DFT results

## HfZr4Zn3 [P4/mmm]
r²SCAN results
average QTAIM atomic volume of Hf: 22.7 Å3
average QTAIM atomic volume of Zr: 18.3 Å3
average QTAIM atomic volume of Zn: 20.2 Å3

## Ir₂ScY₂ [P4/mbm]
r²SCAN results
CIE 1976 lightness: 78
CIE a*: 0.00
b*: -1
chroma (C*ab): 1

## AlFe₃Zr₂ [P6₃/mmc]
r²SCAN results
relative change in magnetic moment per unit volumetric strain, (dM/M)/(dV/V): 1.44
inverse volume compressibility: 128 GPa

## CoRuSc₆ [I4/mmm]
r²SCAN results
bare Drude plasma energy: 2.56 eV
lowest of the three principal unscreened plasma energies: 2.18 eV
position of the lowest plasmon resonance: 13.22 eV
solar absorptance αs (opaque): 49 %
visible light transmittance of a 10 nm film: 29 %
width of the hyperbolic region: 0.00 eV